At the HISS level, InGa6Sb7 (space group R3) shows a computed energy band gap of 0.95 eV.

According to r2SCAN+rVV10, Pt2TaTe6 (space group C2/m, No. 12) (same cell size and shape as Zr2TaTe6) has a mean nearest-neighbour (NN) spacing of 2.712 Å and a ⟨d⟩ from the Pt site to its 6 NNs of 2.702 Å.

At the DFT (PBEsol) level, Ni4Pd3 (space group I4/mmm) (on the lattice of Ni4Ag3) shows a computed energy band gap of 0.00 eV.

At the HSE06 hybrid DFT level, BaSr2Ca3O6 (space group C2) shows a ρ of 3.811 g/cm^3, a mean nearest-neighbour (NN) spacing of 2.294 Å, a unit-cell parameter a of 10.74 Å, a b lattice parameter of 5.984 Å, a lattice constant c of 7.171 Å and a β angle of the conventional unit cell of 90.32 degrees.